## α-quartz SiO2 (No. 154), pair made of a C substitutional on O and a N substitutional on O, charge +1, C1 symmetry, local vibrational mode: the 2nd highest of 2, in a phonon gap
DFT (r2SCAN) results
remark: its lab check passed, but had no case like this; may lie within the host's longitudinal optical band
vibrational frequency in the harmonic approximation: 900 cm-1
harmonic wavenumber after ¹⁴N → ¹⁵N isotopic substitution at the defect N atom: 893 cm-1
harmonic wavenumber for ²⁸Si → ³⁰Si substitution at a site 1.94 Å from the C atom of the defect: 898 cm-1

## the reaction SiOC(CH3)(CHC(CH3)(O))* → acac* + Si* on Ru(10-11), acac: acetylacetonate
harmonic transition-state theory on optB88-vdW//rev-vdW-DF2 results
remark: the same calculation in rev-vdW-DF2 missed its lab check on barriers
log10 of the rate constant of the forward reaction in s⁻¹ at 200 °C: 3.2
log10 of the rate constant of the forward reaction in s⁻¹ at 300 °C: 5.1
log10 of the rate constant of the forward reaction in s⁻¹ at 400 °C: 6.4
log10 of the reverse rate coefficient in s⁻¹ per surface site at 300 °C, for unit coverages of the reacting species: 1.7

## amorphous InGaZnO4, Zn atom (bonded to 4 O; 2.77 Å from the defect) at an O vacancy (charge +2; the missing O was bonded to 1 Ga and 2 Zn; nearest metals Zn at 1.9 Å, Ga at 2.1 Å, Zn at 2.6 Å, Zn at 2.8 Å and Zn at 3.3 Å)
HSE06 on r2SCAN geometries results
remark: such values missed their lab check; a learned potential made the glass
⁶⁷Zn quadrupolar coupling constant C_Q: 11.3 MHz

## H2* + F* → HF* + H* on Mo(110) predosed to 7.1 F per nm², 1.12 nm² cell
rev-vdW-DF2 results
remark: this method missed its lab check on clean surfaces' barriers; the layer rearranges into a higher form than its reference, and a lower one may exist
E_TS − E_IS, with the reactants adsorbed separately as the initial state: 0.76 eV

## fluorinated β-Ga2O3(010) with 11.6 F/nm², reaction GaI2* + F* + HI(g) → GaI3* + HF(g) at a top Ga atom (originally bonded to 3 F and 2 O), 1.37 nm² cell
HSE06-D3(BJ)//r2SCAN+rVV10 results
remark: not checked against measurements; a state may be metastable; the surface is metastable, as it has a lower form
ΔE_uptake of the ligand: -0.41 eV

## amorphous Al2O3 surface with an OH density of 7.2 nm⁻², MoCl5 adsorbed on a full inhibitor layer of acetylacetone (enol) (bound by Hacac + OH* → C5H7O2* + H2O; 3.6 per nm²), 1.11 nm² cell
r2SCAN+rVV10 results
remark: not checked against measurements; one patch of a glass that a learned potential made; the adsorbed precursor is ionized, so this holds only at about one per cell; the slab has a lower form
E_ads of the molecule (negative = bound): -0.91 eV

## monoclinic HfO2 (P21/c), Na on Hf's site, net spin 2 μB at charge +1 and 1 μB at charge 0
HISS results
remark: the same atoms are lower as another defect; one vibration describes it poorly; from an extrapolated curve; such barriers missed their lab check, and real ones can be far lower
Marcus barrier height for electron trapping at the defect with charge +1: 2.34 eV

## diamond cubic Si, substitutional Ni dopant, charge -2, spin 1, about C3v symmetry, nucleus: Ni with 4 Si at 2.25 to 2.26 Å, part of the defect and with the most spin
PBEsol on HSE06 geometries results
remark: transition-metal guests' couplings missed their lab check; the orbital term is left out, and may be large
b(⁶¹Ni) (A∥ = a_iso + 2b): 7.18 MHz

## (213)-oriented Pt2Si surface (No. 139), outer planes as cut: Si/Pt/Pt/Si at depths of 0.0/0.3/1.0/1.3 Å, axes: 4.0 × 4.0 × 6.0 Å
RPBE//rev-vdW-DF2 results
remark: not checked against measurements
surface formation energy (at mid-range chemical potentials): 1.35 J m⁻²

## atomic H adsorbed on Al/Ni-terminated NiAl(110) precovered with 3.7 (Cp) per nm², 1.64 nm² cell
rev-vdW-DF2 results
d(H_ads–Ni_surf), shortest: 1.70 Å
d(H_ads–Al_surf), shortest: 1.95 Å

## HfSiO4 (No. 141), B hopping between interstitial positions, path: the lowest for long-range travel along one line, charge -1
DFT (r2SCAN) results
remark: a rival form or path lies close; not checked against measurements
lowest eigenvalue of the saddle-point elastic dipole tensor relative to the orientation-averaged ground state (positive for lattice expansion): -23.4 eV
intermediate principal value of the saddle-point elastic dipole tensor relative to the orientation-averaged ground state (positive = expansive): -9.8 eV
ΔP_max, largest principal elastic dipole of the transition state after subtracting the orientation-averaged ground-state dipole (positive for dilatation of the crystal): 0.4 eV

## SiCl2I2* dissociation to SiCl2I* + I* over Si-terminated TiSi(210) (lattice constants b < c < a)
r2SCAN+rVV10//rev-vdW-DF2 results
remark: not checked against measurements; an adsorbate has partly split
reaction energy with each species adsorbed separately: -0.82 eV